Calculated properties

N12 predicts that the (110) facet of Cu4Al (I4/m, tetragonal) (thickness t = 12.2 Å) has a density of states within about 0.2 eV of the Fermi level of 0.301 states/eV per atom.

PBEsol+SOC predicts that Co2Pt2Ni3 (C2/m, monoclinic) has a density of states within about 0.2 eV of the Fermi level of 1.117 states/eV per atom, a largest spin moment on one atom of 1.753 μB and a largest orbital moment on one atom, in size of 0.081 μB.

r²SCAN predicts that a (100) film of Y4Al2O (about 11 Å thick (on the ordered crystal's own axes)) has a density of states within about 0.2 eV of the Fermi level of 0.724 states/eV per atom.

GGA-PBEsol gives the (010) facet of NiSbAs (Pmn2_1, orthorhombic) (thickness t = 9.8 Å) a density of states within about 0.2 eV of the Fermi level of 0.322 states/eV per atom.